DFT results

| Formula | Space group | Case | Method | Remark | Result |
|---|---|---|---|---|---|
| Cu in place of one Al atom in the top plane of the Al-terminated γ-TiAl(110) surface | - | indices of the four-atom cell | RPBE on rescaled rev-vdW-DF2 geometries | the same calculation in rev-vdW-DF2 missed its lab check on pure metals | substitution energy E_sub (Cu on the Al site, elemental solid reference states) 0.50 eV; segregation energy relative to the equivalent site 5.5 Å below the surface (negative if this site is favored) -0.18 eV |
| RuH2(PF3)3 on the (0001) surface of ruthenium precovered with 5.7 CO species per nm² | - | slab cell with a surface area of 1.59 nm² | optB88-vdW//rev-vdW-DF2 | the same calculation in rev-vdW-DF2 missed its lab check on clean surfaces; an adsorbed state may be short-lived | change in E_ads with respect to the pristine surface (positive = less strongly bound) 0.28 eV |
| gaseous SiH3OO | - | name: silylperoxyl radical | ωB97M-V without VV10//ωB97X-D3(BJ) | - | permanent electric dipole moment 2.31 D |
| amorphous In-Ga-Zn-O (In:Ga:Zn = 1:2:1) | - | O atom (neighbours Ga at 1.93 Å (which has 4 O), Ga at 2.02 Å (4 O), Zn at 2.07 Å (5 O), In at 2.30 Å (5 O); 2.9 Å from the defect) at an O vacancy (charge +2; the missing O was bonded to 2 Ga and 1 Zn; nearest metals Zn at 2.2 Å, Ga at 2.3 Å, Ga at 2.6 Å, Zn at 3.3 Å and Zn at 3.5 Å) | DFT (r2SCAN) | such values missed their lab check; a learned potential made the glass | electric quadrupole coupling constant C_Q of the O-17 nucleus 3.37 MHz; quadrupolar asymmetry 0.45 |
| BN | F-43m | C on B's site next to a vacancy of N, in its lowest form at each charge | hybrid DFT (HSE06) | the pair may not be bound; not checked against measurements | variation in defect formation energy with Fermi level at the top of the valence band, charge state +2, isotropic volume change of -1.5% -9 meV; variation in defect formation energy with Fermi level at the top of the valence band, charge state +2, isotropic volume change of +1.5% -1 meV; formation energy relative to the unstrained crystal at -2% biaxial strain in the (001) plane, most stable orientation, defect charge +2, Fermi energy at the valence band edge 145 meV; formation energy relative to the unstrained crystal at +2% biaxial strain in the (001) plane, most stable orientation, defect charge +2, Fermi energy at the valence band edge 322 meV; formation enthalpy change of the defect in charge state +2 with uniaxial loading along [110] to -1% strain, preferred orientation, Fermi energy at the valence-band edge 88 meV; formation enthalpy change of the defect in charge state +2 with uniaxial loading along [110] to +1% strain, preferred orientation, Fermi energy at the valence-band edge 83 meV |
| the reaction SiH2F* → SiHF* + H* on Si-terminated MnP-type RhSi(011) (axes b < a < c) | - | - | r2SCAN+rVV10//rev-vdW-DF2 | not checked against measurements | Δ_rE for separately adsorbed species -0.18 eV |
| gas-phase reaction ZrCl3(NHiPr) → ZrCl3(NH2) + propene | - | - | transition-state theory on CCSD(T)//PBE0-D3(BJ) | not checked against measurements | log10(k∞/s⁻¹) at 200 °C -18.1; log10(k∞/s⁻¹) at 300 °C -12.4; log10(k∞/s⁻¹) at 400 °C -8.4 |
| a-InGaO (In:Ga = 1:5) | - | O atom (of a hydroxyl; neighbours Ga at 1.88 Å (which has 5 O), Ga at 1.95 Å (6 O); H at 1.004 Å; 1.0 Å from the defect) at interstitial H (charge -1; as a hydroxyl; nearest metals Ga at 2.3 Å, Ga at 2.4 Å, In at 2.6 Å, Ga at 2.8 Å and Ga at 3.0 Å) | LAK ΔSCF on r2SCAN geometries | a learned potential made the glass; metals trap two of the electrons, and in HSE06 such forms are almost never as stable as charge +1; without the cell's charged background, about 0.2 eV higher per unit of positive charge | O 1s XPS binding energy shift vs. the mean over O atoms in the defect-free film 0.67 eV |